First-principles data

compound & symmetry & method & result \\
\hline
TaNbAuC & R3m, #160 & r²SCAN & maximum ρλ over the transport axes 12.4 ×10⁻¹⁶ Ω m² \\
Cr₂C & P3̄m1, #164 & r²SCAN & maximum ρλ over the transport axes 12.1 ×10⁻¹⁶ Ω m² \\
UPdGa₅ & P4/mmm, #123 & r²SCAN & maximum ρλ over the transport axes 30.6 ×10⁻¹⁶ Ω m² \\
Ba2CaPd4Sb3 & P-4m2 & r2SCAN+rVV10 & maximum ρλ over the transport axes 49.6 ×10⁻¹⁶ Ω m² \\
Ca₄PdZn & P4/mmm, #123 & r²SCAN & maximum ρλ over the transport axes 20.4 ×10⁻¹⁶ Ω m² \\
Ni5Te & P-62m & r²SCAN & maximum ρλ over the transport axes 14.5 ×10⁻¹⁶ Ω m² \\
MnFe₂ZnC & P4/mmm, #123 & r²SCAN & maximum ρλ over the transport axes 29.2 ×10⁻¹⁶ Ω m² \\
Fe₂Co₈Ni & C2/m, #12 & r²SCAN & maximum ρλ over the transport axes 11.4 ×10⁻¹⁶ Ω m²; degree of transport spin polarisation 74 % \\